Compound, Space group, Functional, Remark, Energy of mixing from Ac2NOBr and Ac2NOCl in the I-4m2 structure [meV/atom]
Ac4BrClN2O2, "C222, orthorhombic", DFT (r2SCAN), doubtful: the cell and its end members may not have kept one structure, 1.301